DFT results

| crystal | space group | system | theory | remark | work function φ [eV] |
|---|---|---|---|---|---|
| CoNiSi4 | P4/mmm | (101) surface, 12.3 Å film | DFT-LDA | - | 5.03 |
| (010)-oriented TiNbSi4 surface | Amm2 | 3.6 Å film | DFT (PBEsol) | - | 4.51 |
| RuNiGe2 | P21 | (001) surface, 4.7 Å film | DFT (PBEsol) | - | 4.79 |
| (11-20)-oriented CoAl3 surface | R-3m | 5.6 Å film | DFT (PBEsol) | - | 4.30 |
| ScSbSeTe2 | - | neutral missing Te atom (next to 3 Sc) in a sheet, 35-atom cell | DFT (PBEsol) | doubtful | 4.73 |
| TaC | - | thin film exposing the (001) face, about 9 Å thick, with Zr for the outermost Ta | DFT (PBE) | - | 2.89 |
| (110)-oriented Fe2CoNi surface | P4/mmm | 4.1 Å film | AM05 | - | 4.48 |
| (100)-oriented PtPdSi2 surface | Pmn2_1 | 3.5 Å film | DFT (PBE) | - | 4.90 |